Simulation summary

[r²SCAN+SOC] TlAcI4 in #12: valence-band spin splitting Δv = 0.00 meV, spin-splitting parameter α of the valence band = 0.00 eV Å, magnitude of the conduction-band spin splitting = 0.00 meV, conduction-band spin-splitting constant α = 0.00 eV Å